Task: estimate the WC result for a (100) slab of Ta₄Cr (about 7 Å thick ({210} on the underlying cubic axes), with Hf for the outermost Ta).
Answer: work function φ 3.7 eV

Q: What does HSE06 give for a BaMg₃(0001) slab (P6₃/mmc) (8.0 Å film)?
A: The work function φ is 2.4 eV.

Task: estimate the r²SCAN result for a Ba₃SnN(112̄0) slab (P6₃/mmc) (7.6 Å film).
Answer: work function φ 2.2 eV

Q: What does HSEsol give for a Ba₆Mg₂In(100) slab (Fmmm) (12.1 Å film)?
A: The work function φ is 2.6 eV.